Q: What does DFT-r2SCAN give for an O vacancy near the interface of amorphous Al2O3 on amorphous In3GaZn2O8 (0.4 Å into the amorphous Al2O3 from interface 2, at a site bonded to 2 Al + 2 Zn) (remark: one site in one model; one charge is only metastable; the same calculation in HSE06 missed its lab check)?
A: The E_t − E_v (+1/0), a-In3GaZn2O8 is 1.32 eV.

Q: What does HISS give for an O vacancy with added N near the interface of amorphous HfO2 on amorphous In3GaZn2O8 (0.5 Å into the amorphous In3GaZn2O8 from interface 2) (remark: one site in one model; a metastable level in HSE06; the glass itself may hold the carrier; includes a wider rearrangement of the stack; the same calculation in HSE06 missed its lab check)?
A: The E_t − E_v (0/-1), a-In3GaZn2O8 is 2.71 eV.